formula & symmetry & system & functional & remark & result \\
\hline
3C-SiC & F-43m & Nb on Si's site, charge +1, no free-carrier scattering, 1e20 defects/cm³ & r2SCAN + T-matrix and Boltzmann transport & this method missed its lab check on dopants that give free carriers; the defect's scattering is probably a little low; may not be converged in the phonon mesh & κ$_{ph}$ at room temperature for a 20 nm phonon-boundary scattering length 29.6 W/(m K); κ$_{ph}$ at room temperature for a 100 nm phonon-boundary scattering length 62.8 W/(m K); κ$_{ph}$ at room temperature for a 1000 nm phonon-boundary scattering length 100 W/(m K) \\
MgO & Fm-3m & As on O's site, charge +1, 2 unpaired electrons, no free-carrier scattering, 1e20 defects/cm³ & r2SCAN + T-matrix and Boltzmann transport & this method missed its lab check on dopants that give free carriers; the defect's scattering is probably a little low; leaves out scattering by the defect's spin or reorientation & phonon thermal conductivity at room temperature with defect-induced force-constant changes but no mass difference 34.1 W/(m K) \\
β-trisilicon tetranitride & P6$_{3}$/m, #176 & Al$_{\mathrm{Si}}$, defects of charge -1 at 1×10²⁰ cm⁻³, no scattering by free electrons or holes, mean over crystal directions & HSE06 (partly with r2SCAN force constants) + T-matrix and Boltzmann transport & the same calculation in r2SCAN missed its lab check on dopants that give free carriers; the defect's scattering is probably a little low; this method makes the pure crystal's conductivity far too high & κ$_{ph}$ at room temperature for a 20 nm phonon-boundary scattering length 22.4 W/(m K); κ$_{ph}$ at room temperature for a 100 nm phonon-boundary scattering length 53.5 W/(m K); κ$_{ph}$ at room temperature for a 1000 nm phonon-boundary scattering length 110 W/(m K) \\
wurtzite zinc monoxide & P6$_{3}$mc, #186 & vacant O lattice site, direction-averaged value for charge-neutral defects & HSE06 (partly with r2SCAN force constants) + T-matrix and Boltzmann transport & the same calculation in r2SCAN missed its lab check; a lower structure may have been missed; this charge state may not be the stable one & lattice thermal conductivity (LTC) with 1 × 10^17 defects/cm^3 at room temperature 54.1 W/(m K); κ$_{L}$ at room temperature with 1 × 10¹⁸ defects/cm³ 53.7 W/(m K); lattice thermal conductivity at room temperature for a defect concentration of 1 × 10¹⁹ cm⁻³ 50.6 W/(m K); κ$_{ph}$ (T = 300 K, N$_{def}$ = 1 × 10²⁰ cm⁻³) 36.8 W/(m K); phonon thermal conductivity at room temperature and a defect density of 1 × 10²¹ cm⁻³ 17.0 W/(m K) \\
ZB gallium monoarsenide & - & Cl$_{\mathrm{As}}$, 1 x 10^20 uncharged defects per cm³, chlorine relaxed away from the ideal site & HSE06 (partly with r2SCAN force constants) + T-matrix and Boltzmann transport & the same calculation in r2SCAN missed its lab check; rough, as an atom is too loosely held to be harmonic & κ$_{ph}$ at room temperature for a 20 nm phonon-boundary scattering length 4.69 W/(m K); κ$_{ph}$ at room temperature for a 100 nm phonon-boundary scattering length 7.36 W/(m K); κ$_{ph}$ at room temperature for a 1000 nm phonon-boundary scattering length 9.52 W/(m K) \\
alpha-gallium sesquioxide & - & F$_{\mathrm{O}}$, defects of charge +1 at 1×10²⁰ cm⁻³, no scattering by free electrons or holes, mean over crystal directions & HSE06 (partly with r2SCAN force constants) + T-matrix and Boltzmann transport & the same calculation in r2SCAN missed its lab check on dopants that give free carriers; the defect's scattering is probably a little low & phonon thermal conductivity at room temperature with defect-induced force-constant changes but no mass difference 14.3 W/(m K) \\
IGZO & R3m, #160 & Au$_{\mathrm{Zn}}$, modeled as ordered, 1 x 10^20 defects per cm^3 of charge +1, ignoring phonon scattering by free carriers, mean over all directions & r2SCAN + T-matrix and Boltzmann transport & this method missed its lab check on dopants that give free carriers; the real, disordered material conducts heat much less well & lattice thermal conductivity at room temperature with defect scattering from the mass difference only 18.8 W/(m K) \\
cubic diamond (carbon) & - & Pt$_{\mathrm{C}}$, defect charge +2, concentration 1e20 cm⁻³, carrier-phonon scattering not included & r2SCAN + T-matrix and Boltzmann transport & this method missed its lab check on dopants that give free carriers & κ$_{ph}$ at room temperature for a 20 nm phonon-boundary scattering length 63.5 W/(m K); κ$_{ph}$ at room temperature for a 100 nm phonon-boundary scattering length 177 W/(m K); κ$_{ph}$ at room temperature for a 1000 nm phonon-boundary scattering length 341 W/(m K) \\
α-aluminum(III) oxide & - & In$_{\mathrm{Al}}$, direction-averaged, at a neutral defect density of 1e20 cm^-3 & PBEsol (partly with r2SCAN force constants) + T-matrix and Boltzmann transport & the same calculation in r2SCAN missed its lab check & κ$_{ph}$ at room temperature for a 20 nm phonon-boundary scattering length 10.8 W/(m K); κ$_{ph}$ at room temperature for a 100 nm phonon-boundary scattering length 16.3 W/(m K); κ$_{ph}$ at room temperature for a 1000 nm phonon-boundary scattering length 22.8 W/(m K) \\
c-elemental silicon & - & F$_{\mathrm{i}}$, defect charge -1, concentration 1e20 cm⁻³, carrier-phonon scattering not included & HSE06 (partly with r2SCAN force constants) + T-matrix and Boltzmann transport & the same calculation in r2SCAN missed its lab check on dopants that give free carriers & κ$_{ph}$ at room temperature for a 20 nm phonon-boundary scattering length 14.5 W/(m K); κ$_{ph}$ at room temperature for a 100 nm phonon-boundary scattering length 29.4 W/(m K); κ$_{ph}$ at room temperature for a 1000 nm phonon-boundary scattering length 52.2 W/(m K) \\
wurtzite AlN & P63mc & Sn on Al's site, charge +1, no free-carrier scattering, 1e20 defects/cm³, averaged over directions & r2SCAN + T-matrix and Boltzmann transport & this method missed its lab check on dopants that give free carriers & lattice thermal conductivity at room temperature with defect scattering from the mass difference only 142 W/(m K) \\
wurtzite gallium mononitride & - & Au$_{\mathrm{Ga}}$, 1 × 10^20 defects per cm^3, each with charge +1 and 3 unpaired electrons, no scattering by free carriers, mean over crystal directions & r2SCAN + T-matrix and Boltzmann transport & this method missed its lab check on dopants that give free carriers; leaves out scattering by the defect's spin or reorientation & lattice thermal conductivity at room temperature with defect scattering from the mass difference only 109 W/(m K) \\
zinc blende boron monophosphide & F$\bar{4}$3m, #216 & As$_{\mathrm{B}}$, 1 × 10²⁰ cm⁻³ defects in the +1 charge state, 1 unpaired electron each, excluding scattering by free carriers & HSE06 (partly with r2SCAN force constants) + T-matrix and Boltzmann transport & the same calculation in r2SCAN missed its lab check on dopants that give free carriers; leaves out scattering by the defect's spin or reorientation; from a small supercell, whose images affect the defect strongly & lattice thermal conductivity at room temperature with defect scattering from the mass difference only 183 W/(m K); phonon thermal conductivity at room temperature with defect-induced force-constant changes but no mass difference 222 W/(m K) \\
zinc blende Ge$_{0.5}$Si$_{0.5}$ & F$\bar{4}$3m, #216 & Au$_{\mathrm{Ge}}$, ordered approximant, net defect charge -1 e, e-ph scattering omitted & r2SCAN + T-matrix and Boltzmann transport & this method missed its lab check on dopants that give free carriers; rough, as it's largely extrapolated to long waves; rough, as its electronic state depends on the k-points; the real, disordered material conducts heat much less well; sensitive to a small gap between the defect's levels & phonon thermal conductivity at room temperature and a defect density of 1 × 10²¹ cm⁻³ 7.98 W/(m K) \\
monoclinic zirconium(IV) oxide & P2$_{1}$/c, #14 & As$_{\mathrm{Zr}}$, defects of charge -1 at 1×10²⁰ cm⁻³, no scattering by free electrons or holes, mean over crystal directions & r2SCAN + T-matrix and Boltzmann transport & this method missed its lab check on dopants that give free carriers; the defect's scattering is probably a little low; the host's anharmonic force constants fit less well than usual & κ$_{ph}$ at room temperature for a 20 nm phonon-boundary scattering length 4.77 W/(m K); κ$_{ph}$ at room temperature for a 100 nm phonon-boundary scattering length 6.91 W/(m K); κ$_{ph}$ at room temperature for a 1000 nm phonon-boundary scattering length 9.00 W/(m K) \\
zinc-blende GaP & F-43m & O on P's site, charge +1, no free-carrier scattering, 1e20 defects/cm³ & HSE06 (partly with r2SCAN force constants) + T-matrix and Boltzmann transport & the same calculation in r2SCAN missed its lab check on dopants that give free carriers & lattice thermal conductivity at room temperature with defect scattering from the mass difference only 109 W/(m K) \\